Crystal; Symmetry; System; Theory; Result
Sc₆IrCo₅ intermetallic; C2/m; Mn on the Co site (Mn_Co) (site 1 of 3), sublattice concentration 1/15; r2SCAN meta-GGA; "density of states within about 0.4 eV of the Fermi level 0.447 states/eV per atom; spin polarisation near the Fermi level -0.58 %; net spin moment of the cell 7.103 μB; largest spin moment on one atom 3.744 μB"
BaScSi; P4/nmm; Pb substituting for Si, 1 in 8; DFT (PBEsol); density of states within about 0.4 eV of the Fermi level 0.831 states/eV per atom
Au5Zn2; C2/c; -; r²SCAN+SOC; density of states within about 0.4 eV of the Fermi level 0.254 states/eV per atom
Au3Sn2Bi2; C2/m; As substituting for Bi, 25% As; r²SCAN+rVV10; density of states within about 0.4 eV of the Fermi level 0.399 states/eV per atom
SnLa₄SbSe₂; P2/m; neutral Sn monovacancy (V_Sn), supercell of 32 atoms; r2SCAN meta-GGA; density of states within about 0.4 eV of the Fermi level 0.459 states/eV per atom
Sn₆Ti₃S₆PSe₁₁; Cm; -; HSE06+D3(BJ); density of states within about 0.4 eV of the Fermi level 0.318 states/eV per atom
Y4N3; Pm-3m; C substituting for N, 1 in 24; r²SCAN+D3(BJ)-ATM; density of states within about 0.4 eV of the Fermi level 0.325 states/eV per atom
Al₂InNiRh₂Hf₃; Cm; neutral Rh monovacancy (V_Rh), supercell of 27 atoms; HSE06 hybrid DFT; density of states within about 0.4 eV of the Fermi level 0.376 states/eV per atom
barium silver indium selenide BaAg₂InSe₄; I4̄2m; neutral Se monovacancy (V_Se), supercell of 32 atoms; DFT (PBEsol); density of states within about 0.4 eV of the Fermi level 0.200 states/eV per atom
iron cobalt nickel selenide FeCo₂NiSe₆; R3; Pt on the Co site (Pt_Co) (site 2 of 2), sublattice concentration 1/6; r2SCAN meta-GGA; density of states within about 0.4 eV of the Fermi level 0.561 states/eV per atom
Nb₈V intermetallic; C2/m; -; DFT (PBEsol); density of states within about 0.4 eV of the Fermi level 1.393 states/eV per atom
La₄Pt₃Zn intermetallic; Pmm2; Cd on the Zn site (Cd_Zn), sublattice concentration 1/4; r2SCAN meta-GGA; density of states within about 0.4 eV of the Fermi level 0.772 states/eV per atom